DFT results

WC gives PdPtSi2 (No. 11) (lattice fixed to that of PdNiSi2) a density of states within about 0.2 eV of the Fermi energy of 0.261 states/eV per atom. LDA (VWN) gives CrAuZn2 (No. 123) (remark: not the ground state) a density of states within about 0.2 eV of the Fermi energy of 0.532 states/eV per atom, a mean Fermi velocity ⟨vF⟩ of 3.661 10⁵ m/s, a spin polarisation near the Fermi level of -33.73 % and a largest local spin magnetic moment μ_spin of 2.894 μB. DFT (r2SCAN) predicts that Ta2Nb3C5 (No. 12) has a density of states within about 0.2 eV of the Fermi energy of 0.324 states/eV per atom. DFT (PBEsol) gives W2VSi6 (No. 12) a density of states within about 0.2 eV of the Fermi energy of 0.301 states/eV per atom. DFT (PBEsol) gives Nb2CrSe4 (C2/m) (-1% uniaxial strain along [100]) (remark: doubtful) a density of states within about 0.2 eV of the Fermi energy of 0.870 states/eV per atom, a strain energy per atom of 0.947 meV atom⁻¹ and an applied uniaxial stress (σ > 0 for tension) of -1.605 GPa. DFT (PBEsol) gives BaCaCd2O4 (No. 123) a density of states within about 0.2 eV of the Fermi energy of 0.097 states/eV per atom. PBE+D3(BJ) gives HfVSe4 (No. 10) ((100) in-plane biaxial strain of +1.5%) (remark: doubtful: the average over energy may be far from the value at the Fermi level itself, and can even change the other way) a density of states within about 0.2 eV of the Fermi energy of 0.482 states/eV per atom and a spin polarisation near the Fermi level of 76.39 %. DFT (PBE) predicts that Cu2Mn2AsSb (No. 99) (remark: not the ground state) has a density of states within about 0.2 eV of the Fermi energy of 0.609 states/eV per atom, a spin polarisation near the Fermi level of -38.54 % and a largest local spin magnetic moment μ_spin of 3.465 μB. DFT (PBEsol) predicts that cubic SrNbO3 (-1% strain applied along the [001] axis) has a density of states within about 0.2 eV of the Fermi energy of 0.232 states/eV per atom, a strain energy per atom of 1.509 meV atom⁻¹ and an applied uniaxial stress (σ > 0 for tension) of -3.539 GPa. PW91 predicts that a sheet of SnBiAuTe4 has a density of states within about 0.2 eV of the Fermi energy of 0.696 states/eV per atom. DFT (PBEsol) predicts that a sheet of NbSe2 (niobium diselenide) (biaxially strained in plane by +0.5%) has a density of states within about 0.2 eV of the Fermi energy of 0.911 states/eV per atom. LAK predicts that WNiCuAl (No. 99) has a density of states within about 0.2 eV of the Fermi energy of 0.529 states/eV per atom and a mean Fermi velocity ⟨vF⟩ of 4.358 10⁵ m/s. DFT (r2SCAN) predicts that VSiC2 (No. 186) has a density of states within about 0.2 eV of the Fermi energy of 0.454 states/eV per atom. DFT (PBE) predicts that Fe2ZnB2 (Cmmm) has a density of states within about 0.2 eV of the Fermi energy of 0.384 states/eV per atom, a spin polarisation near the Fermi level of 26.19 % and a largest local spin magnetic moment μ_spin of 1.111 μB. DFT (PBEsol) gives Hf2CN (No. 166) (lattice fixed to that of Ti2CN) a density of states within about 0.2 eV of the Fermi energy of 0.198 states/eV per atom. rSCAN predicts that 4H-silver (P63/mmc before relaxation) has a density of states within about 0.2 eV of the Fermi energy of 0.263 states/eV per atom.